With HSE06 on r2SCAN+rVV10 geometries, we obtain for a free-standing (100) film of 6 cation layers cut from non-polar orthorhombic (Pbcn) ZrO2 (indexed on a 5.0 × 5.6 × 5.2 Å cell, with 2 H2O taken up on each face per 29 Å² cell) (remark: this method missed its lab check; the Pbcn crystal isn't quite a minimum; sensitive to the arrangement of H; the k-mesh can miss a band edge) an ionisation energy from the bulk band edge (mean of both faces) of 6.95 eV. Calculations on an unsupported 5-cation-layer Hf₀.₅Zr₀.₅O₂ (1̄11) slab cleaved from the monoclinic P21/c phase (Hf and Zr in alternate planes, with 4 H2O taken up on each face per 44 Å² cell) with one-shot HSE06 on r2SCAN+rVV10 orbitals and geometries (remark: this method missed its lab check; some molecules are loosely bound and turn easily; sensitive to the arrangement of H; the k-mesh can miss a band edge) yield an IP (bulk VBM, higher-vacuum-level side) of 6.31 eV and a bulk-referenced ionization potential on the side with the lower vacuum level of 6.28 eV. Calculations on a free-standing (110) slab of nonpolar orthorhombic (Pbcn) HfO₂ with 4 cation layers (indexed on a 4.9 × 5.7 × 5.2 Å cell, with 3 H2O taken up on each face per 39 Å² cell) with r2SCAN+rVV10 (remark: the same calculation in HSE06 missed its lab check; some molecules are loosely bound and turn easily; sensitive to the arrangement of H; the k-mesh can miss a band edge) yield an ionisation energy from the bulk band edge (mean of both faces) of 7.46 eV.